Computed values

wurtzite AlN with 12.5% B and 12.5% Y on the cation sublattice, stress-free, one quasi-random Al36B6Y6N48 cell by PBEsol (remark: the same calculation in r2SCAN+rVV10 missed its lab check) → kt² 7.5 %
wurtzite AlN with Sc on 8.33% of the cation sites, (0001) film at 0% biaxial strain, one quasi-random Al44Sc4N48 cell by r2SCAN+rVV10 (remark: this method missed its lab check) → kt² 9.5 %
wz-ZnO with a cation-site Mg concentration of 66.7%, stress-free, one quasi-random Mg32Zn16O48 cell by LDA (remark: not checked against measurements) → kt² 20.6 %
wurtzite GaN with Sc on 41.7% of the cation sites, (0001) film at 0% biaxial strain, one quasi-random Ga28Sc20N48 cell by PBEsol (remark: not checked against measurements) → kt² 13.5 %
wurtzite AlN with Gd on 33.3% of the cation sites, (0001) film at +2% biaxial strain, one quasi-random Al32Gd16N48 cell by r²SCAN (remark: the same calculation in r2SCAN+rVV10 missed its lab check) → kt² 13.0 %
wurtzite GaN with Lu on 8.33% of the cation sites, (0001) film at +1% biaxial strain, one quasi-random Ga44Lu4N48 cell by r2SCAN+rVV10 (remark: not checked against measurements) → kt² 4.4 %
wurtzite Al0.75Sc0.25N with Lu on 12.5% of the cation sites, stress-free, one quasi-random Al30Sc12Lu6N48 cell by HSE06 (remark: the same calculation in r2SCAN+rVV10 missed its lab check) → kt² 22.6 %
wurtzite AlN with 25% Be and 25% Hf on the cation sublattice, stress-free, one quasi-random Al24Be12Hf12N48 cell by r²SCAN (remark: the same calculation in r2SCAN+rVV10 missed its lab check) → kt² 18.4 %